| formula | space group | system | theory | remark | result |
|---|---|---|---|---|---|
| triclinic Nb2 S7 Se1 W2 | P1 | neutral Se-on-W antisite (next to 5 S and 1 Se), 24-atom cell | mBEEF | - | electronic density of states near the Fermi level (within about 0.4 eV) 0.323 states/eV per atom |
| KYTe2 | R-3m | (10-10) surface, 5.1 Å film | LDA | doubtful: it includes the strain energy of another functional's geometry | surface formation energy 0.66 J m⁻² |
| cubic Ba2 Fe1 La1 O6 | Fm-3m | neutral Ba monovacancy, 30-atom cell | r2SCAN+rVV10 | not the ground state | calculated width of the largest electronic gap close to E_F 0.956 eV; calculated gap between the highest occupied and lowest unoccupied levels 0.000 eV |
| tetragonal Ag1 Bi1 F4 | I41md | Sn substituting for Bi, 1 in 4 | r²SCAN | - | length of lattice vector a 7.611 Å; lattice constant c 7.411 Å; average distance from the dopant site to its 6 nearest neighbors 2.143 Å; ΔV/V (per-atom volumes) -2.273 % |